Computed values

amorphous In2O3, O atom (neighbours In at 2.06 Å (which has 6 O), In at 2.11 Å (6 O), In at 2.17 Å (5 O)), defect-free, quenched sample 3 by LAK ΔSCF on r²SCAN geometries (remark: not checked against measurements; a learned potential made the glass) -> O 1s BE shift vs. mean O BE of the defect-free film -0.48 eV
(101) surface of α-cristobalite SiO₂ with 4.9 Q³ silanols per nm², reaction O-AlMe(OiPr)* + NH2 → O-Al(OiPr)(CH2)* + NH3 (hydrogen abstraction by a radical; following O-H* + AlMe2(OiPr) → O-AlMe(OiPr)* + CH4; the grafted Al is bonded to one O and one OH of the surface), in-plane supercell area of 1.63 nm² by r²SCAN+rVV10 (remark: charges from the smooth valence density) -> Bader charge on the reacting C atom in the transition state -0.75 e, Bader charge on the reacting H atom in the transition state 0.23 e, Bader charge on the reacting N atom in the transition state -1.00 e
2×1-reconstructed Si(100) slab with both atoms of every dimer singly Cl-terminated, surface Cl atom (bonded to Zr of the adsorbate; 0.2 Å above the adsorbate-free surface's top heavy atom) beside reacted Zr(NMe2)4 (split into C6H18ClN3Zr (with Cl from the slab, with no bond to the surface) and C2H6N (on Si)), at a coverage of 0.85/nm² by r²SCAN+rVV10 (remark: other products may be lower) -> Cl(surface)-Zr(adsorbate) bond distance 2.54 Å
a-In–Ga–Zn–O with cation ratio In:Ga:Zn = 1:1:4, O atom (neighbours Ga at 1.79 Å (which has 4 O), Zn at 1.93 Å (4 O), Zn at 1.94 Å (4 O); 3.59 Å from the defect) at an O vacancy (charge +2; the missing O was bonded to 1 In, 1 Ga and 2 Zn; nearest metals Ga at 2.0 Å, Zn at 2.1 Å, Zn at 2.6 Å, In at 2.7 Å and Zn at 3.2 Å) by HSE06 ΔSCF on r²SCAN geometries (remark: not checked against measurements; a learned potential made the glass; includes a lasting rearrangement of the glass; without the cell's charged background, about 0.2 eV higher per unit of positive charge) -> O 1s BE shift vs. mean O BE of the defect-free film 0.05 eV